1. gas-phase dissociation NiCl2(NCMe)⁻ (in loosely held pieces) → NiCl(NCMe)⁻ (rearranged) + Cl, NCMe: acetonitrile: ωB97M-V//ωB97X-D3(BJ) (remark: not checked against measurements; unsure, as CCSD(T) disagrees; the double hybrid and the other functionals disagree; the ion may have a lower form) dissociation energy D_0 4.41 eV
2. bare Ru(0001) surface, band of the rock of CH3 bonded to C (2 modes per cell) at the reacting site before the step Et* + H* → C2H6 (earlier: C2H6 dissociates at a bond to H), 1.0 nm² surface cell: r2SCAN+rVV10 (remark: not checked against measurements) integrated IR absorption intensity per cell, polarised along the surface normal 0.7 km/mol
3. interstitial oxygen near the interfaces of a Hf<sub>0.5</sub>Zr<sub>0.5</sub>O<sub>2</sub>/SiO<sub>2</sub> bilayer dielectric on Si(001), 3.3 Å into the amorphous Hf0.5Zr0.5O2 from interface 3, the second interface of SiO2 with Hf0.5Zr0.5O2, bonded to 1 Hf + 2 Zr at charge -2: HSE06 hybrid DFT (remark: one site in one model; shallow levels aren't counted; includes a wider rearrangement of the stack; the defect moves or rebonds away from this site) stable charge q for E<sub>V</sub> ≤ E<sub>F</sub> ≤ E<sub>C</sub> of Si -2 e
4. Σ = 13 (431)[-111] symmetrical tilt grain boundary decorated with tantalum in face-centred cubic Cu, substitutional (Cu replaced), solute loading 3.07 atoms per nm²: LAK + Landauer transport (remark: the same calculation in r2SCAN missed its lab check on pure metals' clean boundaries; may not be converged) ΔRA relative to the clean boundary 0.491 fΩ m², specific resistance 0.638 fΩ m², R̄ 42.4 %, Landauer–Büttiker conductance per unit area 0.6643 ×10¹⁵ S/m²
5. bare, unpassivated (001) surface of the C54 polymorph of TiSi<sub>2</sub>, Si atom (bonded to 2 H and 2 N, and to Si and 2 Ti of the surface) of intact adsorbed SiH2(NHtBu)2, adsorbate coverage of 0.64 per nm²: r2SCAN ΔSCF on r2SCAN+rVV10 geometries (remark: not checked against measurements; the thin slab distorts; the surface is metastable, as it has a lower form; at best metastable, as a reacted form is lower) core-level Si 2p3/2 binding-energy shift (relative to Si bonded to 2 H and 2 N in gaseous SiH2(NHtBu)2, after adding the adsorbate-free surface's work function) -1.21 eV, initial-state part of the Si 2p3/2 shift (relative to Si bonded to 2 H and 2 N in gaseous SiH2(NHtBu)2, after adding the adsorbate-free surface's work function) 1.63 eV, final-state (screening) part of the Si 2p3/2 shift (relative to Si bonded to 2 H and 2 N in gaseous SiH2(NHtBu)2, after adding the adsorbate-free surface's work function) -2.84 eV
6. gas-phase abstraction Co(EtCp)2 + OH → Co(cyclo[C(CHCH3)CHCHCHCH])(EtCp) + H2O: transition-state theory with Eckart tunneling on PW6B95-D3(BJ)//ωB97X-D3(BJ) (remark: not checked against measurements; overstated, as the saddle lies below the reactants) base-10 logarithm of the limiting high-pressure rate constant k<sub>∞</sub> in cm³ molecule⁻¹ s⁻¹ at 100 °C -9.4, base-10 logarithm of the limiting high-pressure rate constant k<sub>∞</sub> in cm³ molecule⁻¹ s⁻¹ at 200 °C -9.7, base-10 logarithm of the limiting high-pressure rate constant k<sub>∞</sub> in cm³ molecule⁻¹ s⁻¹ at 300 °C -10.2, base-10 logarithm of the limiting high-pressure rate constant k<sub>∞</sub> in cm³ molecule⁻¹ s⁻¹ at 400 °C -10.5
7. O vacancy with added N near the amorphous ZrO<sub>2</sub>/amorphous Al<sub>2</sub>O<sub>3</sub> interface, 0.1 Å into the a-Al<sub>2</sub>O<sub>3</sub> from interface 1: HSE06 hybrid DFT (remark: one site in one model; the defect moves or rebonds away from this site; its depth differs with its charge; this method missed its lab check) isotropic 14N hyperfine splitting constant of the atom bearing the most spin density, in the +4 charge state 38.8 MHz
8. bare Co(0001), Cl atom (bonded to Ta) of intact adsorbed TaCl5, coverage 1.19 per nm²: r2SCAN ΔSCF on r2SCAN+rVV10 geometries (remark: its lab check passed, but had no case like this; a charge-transfer final state, so the main line may lie higher) BE(Cl 2p3/2) relative to the Fermi edge with single-line experimental calibration 197.78 eV
9. reaction Rh(MeCp)(chd)* + O* → Rh(cyclo[C(CH2)CHCHCHCH])(chd)* + OH* on Rh(211) precovered with 7.9 O per nm², 1.78 nm² cell, chd: 1,3-cyclohexadiene: optB88-vdW//rev-vdW-DF2 (remark: the same calculation in rev-vdW-DF2 missed its lab check on clean surfaces' barriers; the layer rearranges into a higher form than its reference, and a lower one may exist; an adsorbate's ring lies on the surface, and has nearly left its metal) E<sub>act</sub> vs. separately adsorbed reactants 0.84 eV
10. the reaction HCl* → Cl* + H* on Al-terminated RuAl(100) precovered with 5.6 Cl per nm², 1.07 nm² cell: rev-vdW-DF2 (remark: this method missed its lab check on clean surfaces' barriers; an adsorbed state may be short-lived; the search may have missed a lower arrangement of the layer) activation energy from the adsorbed reactant 0.40 eV
11. alpha-molybdenum ditelluride, Pb-on-Mo substitution: HSE06 hybrid DFT zero-phonon line energy E<sub>ZPL</sub> for capture of a hole by the defect with charge -1 0.63 eV, relaxation energy E<sub>rel</sub> (hole capture, initial charge -1) 0.03 eV, peak photon energy emitted if hole capture by the -1 charge state is radiative 0.60 eV, full width at half maximum of the emission band at 300 K for hole capture at charge -1 0.09 eV
12. reaction CN* → C* + N* on Ir(211) precovered with 3.7 CHC per nm², supercell area of 1.09 nm²: rev-vdW-DF2 (remark: not checked against measurements; the search may have missed a lower arrangement of the layer) reaction energy for separately adsorbed reactants and products 0.58 eV
13. Ga<sub>3</sub>AlP<sub>4</sub> in P-43m, Br-on-P substitution, ordered structure, atoms exchanged with the bulk elements: r2SCAN with HSE06 band edges (remark: not checked against measurements) E<sub>form</sub> (E<sub>F</sub> at midgap) 1.61 eV, favoured charge state with the Fermi energy at the middle of the band gap 2 e
14. a shorted capacitor of wurtzite Al0.67Sc0.33N (0001) between Pt(111) electrodes, 8 cation planes thick, ordered alloy with zigzag chains of the rarer cation, fcc Pt strained to fit the film, abrupt single-domain model, with W in place of the metal of the electrode's first plane at its top interface, polarized away from the top interface: RPBE on r2SCAN+rVV10 geometries (remark: not checked against measurements) out-of-plane electric field in the film (negative when opposite to the polarization) 8.4 MV/cm
15. amorphous-phase Sc<sub>2</sub>O<sub>3</sub>, one N2 molecule, at one cell's bottleneck, in a ring of 4 Sc and 4 O atoms, centred 1.25 Å from the nearest atom of the undisturbed glass, closest contact N to O 2.25 Å: r2SCAN+rVV10 (remark: a learned potential made the glass; bonds of the glass change; for the intact gas, which may also react with the glass; one of the path's saddles is unconfirmed, so the barrier may be too low; a lower path may be missing) length of the diffusive jump over the energy barrier 2.4 Å, maximum net host-atom displacement Δr<sub>max</sub> for the jump 0.9 Å, migration energy E<sub>m</sub> for that individual jump from its shallower side, computed with coarser settings 0.16 eV, energy barrier for that single jump from its lower-energy side at coarser settings 0.47 eV
16. a Si vacancy near the interface of HfO2/SiO2 on Si(001), 4.4 Å into the Si from interface 1, the upper (001) face of Si against SiO2, at a site bonded to 4 Si: HSE06 hybrid DFT (remark: one site in one model; this method missed its lab check) isotropic 29Si hyperfine splitting constant of the atom bearing the most spin density, in the -1 charge state -282.2 MHz
17. a bilayer of HfSSe (S-Hf-Se from the bottom) sliding from AbC AcB to AbC BaC stacking, sites lettered from the bottom, anions in capitals: r2SCAN+rVV10 (remark: not checked against measurements) magnitude of ΔV across a lone HfSSe layer on this lattice 0.055 V, change in the electrostatic potential offset (upper vacuum plateau minus lower) -79.5 mV, reversible 2D polarisation P<sub>⊥</sub> (half the absolute change in perpendicular dipole moment per unit area) 0.352 pC/m, interlayer binding energy in AbC BaC stacking 16.43 meV/Å^2, barrier height for sliding out of AbC BaC stacking 13.80 meV per unit cell, sliding barrier per unit area out of AbC BaC stacking 1.172 meV/Å^2
18. amorphous oxide with a metal composition of In:Ga:Zn = 4:1:1, O atom (neighbours In at 2.11 Å (which has 5 O), In at 2.11 Å (4 O), In at 2.13 Å (6 O), Zn at 2.23 Å (3 O); 2.64 Å from the defect) at an O vacancy with one H 2.9 Å away (charge 0; as H on metal; the missing O was bonded to 3 In and 1 Zn; the metals nearest to the vacant site are In at 2.1 Å, In at 2.2 Å, Zn at 2.3 Å, In at 2.3 Å and In at 3.6 Å): LAK on r2SCAN geometries (remark: not checked against measurements; a learned potential made the glass; it may ionize in a larger cell; this form is never the stable one in HSE06) oxygen-17 isotropic hyperfine coupling (HFC) -87.0 MHz, smallest-magnitude principal value of the ¹⁷O hyperfine tensor -79.0 MHz, intermediate-magnitude principal value of the ¹⁷O hyperfine tensor -79.0 MHz, principal value of A(¹⁷O) with the largest magnitude -101 MHz
19. Ca at the Σ7 (321)[-111] symmetric tilt grain boundary in bcc Mo, substituting on the most open Mo site, one solute atom per 0.93 nm²: r2SCAN meta-GGA (remark: this method missed its lab check) segregation energy relative to a substitutional site in bulk Mo (negative = favorable segregation) -1.78 eV
20. Si/Ti co-substituted Pca2₁ HfO<sub>2</sub> (Si on 3.12% of cation sites, Ti on 3.12% of cation sites), no applied stress, one quasirandom Hf<sub>30</sub>SiTiO<sub>64</sub> supercell, single-domain homogeneous reversal by way of the T phase (P4_2/nmc): GGA-PBEsol (remark: the same calculation in r2SCAN+rVV10 missed its lab check; the tetragonal structure is distorted; real films switch at far lower fields) intrinsic coercive field from the maximum slope of the switching path, forward 10.2 MV/cm, E<sub>c</sub> (intrinsic, max. path slope, backward) 14.0 MV/cm
21. Al<sub>3</sub>Hf in I4/mmm, free-standing (112) slab, 2.35 nm thick,, D0₂₂ structure, 10 atomic layers, 300 K, current along [1-10]: r2SCAN meta-GGA (remark: not checked against measurements) ballistic conductance per unit width 9.23 G₀/nm, ballistic conductance per unit cross-sectional area 0.304 ×10¹⁵ S/m², ballistic conductance per unit area normalised by its bulk value 0.654, conductivity relative to bulk at the same constant relaxation time 0.380
22. SiH<sub>4</sub> adsorbed on the mixed cobalt/silicon-terminated (100) face of CoSi already covered with 3.4 CO species per square nanometer, supercell area of 1.17 nm²: RPBE//rev-vdW-DF2 (remark: the same calculation in rev-vdW-DF2 missed its lab check on clean surfaces; it may split as it lands) energy of adsorption (negative = exothermic) -0.61 eV
23. 4-atom Co cluster on the bare, p(2×2)-reconstructed Si(100) surface with buckled dimers, unreacted with the surface: r2SCAN+rVV10 (remark: this method missed its lab check; an atom lies within the surface; may include a change of the surface itself; the two forms lie at unlike depths, so it's no preference of shape; rests on an intact structure that is metastable against reacting with the surface; its magnetic state differs between methods; the flat form isn't level) E(heaped or upright) − E(flat-lying) 1.62 eV
24. gold in Fm-3m, N–vacancy complex, N in 3-fold Au coordination: r2SCAN+rVV10 on rescaled r2SCAN geometries (remark: not checked against measurements) vacancy trapping energy of interstitial nitrogen neglecting zero-point energy (positive when trapping is favorable) 0.19 eV, vacancy trap binding energy for the nitrogen interstitial (attraction positive, r2SCAN ZPVE included) 0.21 eV
25. amorphous In-Ga-Zn oxide (In:Ga:Zn = 2:1:3), Ga atom (with a share of the trapped electrons; neighbours O at 1.84, 1.92 and 1.95 Å; nearest metal In at 2.67 Å; 3.8 Å from the defect) at interstitial H (charge -1; as a hydroxyl; nearest metals In at 2.5 Å, In at 2.5 Å, Zn at 2.9 Å, In at 2.9 Å and Zn at 3.0 Å): HSE06 ΔSCF on r2SCAN geometries (remark: not checked against measurements; a learned potential made the glass; metals trap two of the electrons, and in HSE06 such forms are almost never as stable as charge +1; includes a lasting rearrangement of the glass; without the cell's charged background, about 0.2 eV higher per unit of positive charge) Ga 2p BE shift vs. mean Ga BE of the defect-free film -0.42 eV
26. splitting of ZrF<sub>3</sub>-OZr(OH)<sub>3</sub> (ZrO<sub>2</sub> model cluster) at the Zr–O bond by H<sub>2</sub>O<sub>2</sub> (its O–O bond remaining unbroken) under aqueous conditions, extra explicit waters: 3, etchant: 1 M, path: new group binds to the metal first: ωB97M-V/SMD//B3LYP-D4 (remark: this method missed its lab check; includes the metal's uptake of water; the metal may hold too few waters; forms with a further bridge, which can be much lower, were left out) E<sub>el</sub>(TS4, Zr–O cleavage) − E<sub>el</sub>(separated reactants) -142.8 kJ/mol
27. SiO2 on Si(001) (model 3), O atom (bonded to 2 Si at 1.60 to 1.63 Å with an angle of 154°; 4.2 Å from the defect's centre; 0.3 Å into the amorphous SiO2 from the interface) at a Si vacancy with added 3 H (charge -1; 3.3 Å into the Si from the interface) in a stack: PBEsol ΔSCF on HSE06 geometries (remark: atoms' shifts narrowly missed their lab check; one small model of the interface) O 1s core-level shift with respect to the mean binding energy in the interior of a-SiO<sub>2</sub> without the defect -1.21 eV, O 1s core-level shift in the initial-state approximation, relative to the average for atoms inside the amorphous SiO<sub>2</sub> in the absence of the defect -0.36 eV, screening contribution to the O 1s binding-energy shift with respect to the average inside the a-SiO<sub>2</sub> without the defect -0.85 eV
28. thermal ALD cycle W(CH<sub>3</sub>)<sub>6</sub> / purge / CH<sub>3</sub>CH<sub>2</sub>OH / purge for W on W(110), doses: 10 Pa for 2 s then 100 Pa for 10 s, with 5 s purges: a mean-field microkinetic model on rev-vdW-DF2 (worse than guessing on published processes) (remark: this model missed its lab check; the model has no sink for the precursor's carbon, so any that stays limits growth; saturation is unsure, as dense layers rebuild the surface; no growth of W, with solid C favoured; that may be false, as this functional puts deposition too far uphill) net W GPC at 100 °C 0.00 atoms/nm², net W GPC at 200 °C 0.00 atoms/nm², net W GPC at 300 °C 0.00 atoms/nm², net W GPC at 400 °C 0.00 atoms/nm²
29. amorphous In-Ga-Zn oxide (In:Ga:Zn = 1:2:1), O atom (neighbours Ga at 1.85 Å (which has 4 O), Ga at 1.87 Å (4 O), Zn at 1.92 Å (3 O); 2.66 Å from the defect) at an O vacancy holding one H (charge +1; as H on metal; the missing O was bonded to 2 In, 1 Ga and 1 Zn; nearest metals Zn at 2.0 Å, In at 2.2 Å, In at 2.3 Å, Ga at 2.5 Å and In at 3.3 Å): r2SCAN meta-GGA (remark: such values missed their lab check; a learned potential made the glass) oxygen-17 quadrupolar coupling C_Q 4.54 MHz, asymmetry η<sub>Q</sub> of the quadrupole coupling tensor 0.78
30. product complex of the gas-phase abstraction Cu(dmap)2 + OH → Cu(CH3N(CH2)CH2CH(CH3)O)(dmap) + H2O, singlet; dmap: 1-dimethylamino-2-propoxide: ωB97X-D3(BJ) ΔS with respect to the free reactants at 298 K and 1 bar -129.7 J/(mol K), q<sub>Hirshfeld</sub> (first reactant fragment) 0.25 e, absolute value of the total spin population summed over the first reactant's atoms 0.00
31. a perfect crystal of C11b MoSi2, pulled normal to (112) at 0 K with the lateral lattice held and no shear, in its smallest cell, which allows no slip, tension positive: r2SCAN meta-GGA σ<sub>n</sub> at ε = 0% 0.0 GPa, σ<sub>n</sub> at ε = 3% 13.0 GPa, σ<sub>n</sub> at ε = 6% 22.9 GPa, σ<sub>n</sub> at ε = 9% 30.2 GPa, σ<sub>n</sub> at ε = 12% 34.9 GPa, σ<sub>n</sub> at ε = 15% 36.9 GPa
32. amorphous-phase Ga<sub>2</sub>O<sub>3</sub>, reaction Ga-O + H2 → Ga-H + H-O of one molecule with one Ga-O bond, for one representative 1.87 Å Ga–O bond, attacked Ga coordinated by 4 O, leaving O by 3 Ga, at 111° and 121° to the breaking bond: transition-state theory on r2SCAN+rVV10 (remark: not checked against measurements; a learned potential made the glass; other bonds change too; the search is unsure in glasses with a metal; reducing the cations instead may be far more favourable; rough, as the saddle's unstable mode wasn't resolved; no tunnelling or back reaction) log10 of the reaction rate constant k in s⁻¹ at 400 °C, starting from the molecular precursor state beside the bond 3.9, log10 per-bond rate (s⁻¹, equilibrated with 1 bar of gas, 400 °C) -11.1, log10 of the reaction rate constant k in s⁻¹ at 900 °C, starting from the molecular precursor state beside the bond 7.7, log10 per-bond rate (s⁻¹, equilibrated with 1 bar of gas, 900 °C) -3.7